First-principles data

Compound, Symmetry, Method, Maximum phonon wavenumber [1/cm], DOS-weighted average phonon frequency ωav [1/cm], Debye temperature ΘD based on the mean phonon frequency ⟨ω⟩ [K], Widest gap in the phonon density of states [1/cm], Zero-point energy [meV atom⁻¹], Gravimetric heat capacity at constant volume (298 K) [J g⁻¹ K⁻¹]
PtTe, "R-3m, No. 166", r2SCAN+rVV10, 183, 123, 237, 30, 23.0, 0.149
Ca3Al2As4, "C2/c, No. 15", r2SCAN, 376, 184, 353, 34, 34.3, 0.438